Task: estimate the r2SCAN+rVV10 with HSE06 band edges result for a Pd-on-Ge antisite (Pd_Ge) in PdGeS3 in C2/m.
Answer: ZPL (h⁺ capture at q = -1) 1.13 eV, relaxation energy for hole capture in charge state -1 0.20 eV, mean energy of the phonons coupled to hole capture by a centre of charge -1 26 meV, lower-bound Huang-Rhys factor for capture of a hole by the defect with charge -1 7.6, classical activation barrier to radiationless hole capture at a centre of charge -1 1.11 eV and free-to-bound emission peak (radiative hole capture, initial q = -1) 0.94 eV